## monoclinic europium orthoniobate (P2/c, #13), ion: He, by: interstitial
the learned potential PET-OMat (on structures that it relaxed and DFT didn't) results
MLIP-predicted Em(He_i): 1.38 eV
energy barrier for interstitial helium migration in three dimensions from a machine-learned interatomic potential: 2.04 eV